Within r2SCAN, F solute atom in the Σ9 (221)/[1-10] symmetric tilt GB of face-centred cubic Cu (substitutional for Cu in the GB plane, 0.77 nm² per solute) (remark: this method missed its lab check) is found to have a ΔE<sub>seg</sub> (bulk Cu substitutional reference, negative = exothermic segregation) of -0.66 eV.